a shorted capacitor of polar (Pca21) HfO2 (001) between Ti-ended TiN(111) electrodes, 8 cation planes thick, rock-salt TiN strained to fit the film, abrupt single-domain model, polarization counted from cubic fluorite, planes counted from the interface that the polarization points away from / r2SCAN+rVV10 (remark: not checked against measurements) / DOS(EF) of cation plane 1: 0.22 per eV per cation / DOS(EF) of cation plane 2: 0.010 per eV per cation / DOS(EF) of cation plane 3: 0.0012 per eV per cation / DOS(EF) of cation plane 4: 0.00011 per eV per cation / DOS(EF) of cation plane 5: 0.00012 per eV per cation / DOS(EF) of cation plane 6: 0.0015 per eV per cation
Pd/o-Hf0.5Zr0.5O2/Pd stack in short circuit ((001)-oriented Pca2_1 film, (111)-oriented metal), 8 cation planes thick, ordered alloy, fcc Pd strained to fit the film, abrupt single-domain model, polarization counted from cubic fluorite, planes counted from the interface that the polarization points away from / r2SCAN+rVV10 (remark: not checked against measurements; the electrode is strained by up to 5.4%) / DOS(EF) of cation plane 1: 0.055 per eV per cation / DOS(EF) of cation plane 2: 0.0028 per eV per cation / DOS(EF) of cation plane 3: 0.00022 per eV per cation / DOS(EF) of cation plane 4: 1.6e-05 per eV per cation / DOS(EF) of cation plane 5: 3.5e-05 per eV per cation / DOS(EF) of cation plane 6: 0.00044 per eV per cation
a shorted capacitor of wurtzite AlN (0001) between Pd(110) electrodes, 8 cation planes thick, fcc Pd strained to fit the film, abrupt single-domain model, planes counted from the interface that the polarization points away from / r2SCAN+rVV10 (remark: not checked against measurements) / DOS(EF) of cation plane 1: 0.0082 per eV per cation / DOS(EF) of cation plane 2: 0.0022 per eV per cation / DOS(EF) of cation plane 3: 0.00024 per eV per cation / DOS(EF) of cation plane 4: 5.5e-05 per eV per cation / DOS(EF) of cation plane 5: 0.00015 per eV per cation / DOS(EF) of cation plane 6: 0.00099 per eV per cation
(001)-oriented ferroelectric BaTiO3 film (P4mm) sandwiched between short-circuited ruthenium-terminated RuAl(001) electrodes, 17 cation planes thick, ending in BaO, CsCl-type RuAl strained to fit the film, abrupt single-domain model, planes counted from the interface that the polarization points away from / r2SCAN+rVV10 (remark: not checked against measurements; the electrode is strained by up to 5.9%) / DOS(EF) of cation plane 1: 0.021 per eV per cation / DOS(EF) of cation plane 2: 0.052 per eV per cation / DOS(EF) of cation plane 3: 0.00084 per eV per cation / DOS(EF) of cation plane 4: 0.015 per eV per cation / DOS(EF) of cation plane 5: 0.00025 per eV per cation / DOS(EF) of cation plane 6: 0.020 per eV per cation